VNbTi(110) slab (P4/nmm), 8.9 Å thin film by SCAN+rVV10 (remark: doubtful: it includes the strain energy of another functional's geometry) → surface energy 2.38 J m⁻²
D022 Al3V, vanadium-site silver (Ag_{V}), on 1 of 9 sublattice sites by N12 → density of states within about 0.4 eV of the Fermi energy 0.360 states/eV per atom
InPt2Hf2Sb (I-42d) by DFT-PBEsol → C13 112.7 GPa, C33 221.7 GPa, C44 74.76 GPa, Poisson's ratio (Hill) 0.307, longitudinal sound speed in the polycrystalline material 4.280 km/s, polycrystalline transverse sound velocity 2.258 km/s
InSrP(110) slab (P4/nmm), 9.1 Å thin film by vdW-DF-C09 (remark: doubtful) → density of states within about 0.2 eV of the Fermi energy 0.235 states/eV per atom
GaFeCrV (F-43m), gallium-site zinc (Zn_{Ga}), on 1 of 8 sublattice sites by PBEsol+DMFT → largest local d moment surviving at long times in the paramagnet 1.720 Bohr magnetons, largest instantaneous d-shell magnetic moment 2.548 Bohr magnetons
Sn7Ti10 (P-31m), titanium-site vanadium (14-fold site), on 1 of 20 sublattice sites by SG4 → substitutional energy 0.69 eV
FeMn4Ti5(101) slab (P4/mmm), 8.6 Å thin film by DFT-PBEsol → magnetic moment 0.43 μ_B/atom
ReTl2Cl6 (Fm-3m), thallium-site lead (Pb_{Tl}), on 1 of 8 sublattice sites by r2SCAN+rVV10 (remark: not the ground state) → net magnetic moment of the simulation cell (spin only) 11 Bohr magnetons, maximum local spin moment 1.854 Bohr magnetons
GaHf4C2Se (P-6m2), neutral missing carbon atom (V_{C}), 32-atom simulation cell by r2SCAN+D3(BJ)-ATM → density of states within about 0.4 eV of the Fermi energy 0.309 states/eV per atom
SnSi5C6 (Pmm2), neutral Sn vacancy, 48-atom cell, from the pure elements by DFT-r2SCAN (remark: doubtful: this method may have relaxed the cell to another structure than the given one) → defect formation enthalpy ΔH_f 4.36 eV
Y2Ir3Zn (R-3m), Mn substituting for Ir, 1 in 12 by DFT-PBEsol → substitutional energy 0.91 eV
BaNi4Ga6 (P-6m2), neutral Ni vacancy (8-fold site), 33-atom cell, from the pure elements by MACE-MPA-0 (machine-learned potential) → defect formation enthalpy ΔH_f 0.80 eV